Calculated properties

The reaction Si-Si + CH3OH → Si-OCH3 + H-Si of one molecule with one Si-Si bond in hydrogenated amorphous silicon carbide (SiC:H) with 42% H (modelled as Si40C44H60) (at one 2.4 Å bond picked for a low transition state and for a low product, with the attacked Si bonded to 3 C and 1 Si, and the leaving Si to 3 C and 1 Si at angles of 96°, 101° and 118° to the bond, in the product) was studied in r2SCAN+rVV10 (remark: the glass is a bond-switching model), where its Bader charge of the attacked Si equals 2.92 e, its Bader charge of the leaving Si equals 2.73 e, its Bader charge of the molecule's O equals -1.40 e and its Bader charge of the transferred H equals -0.69 e.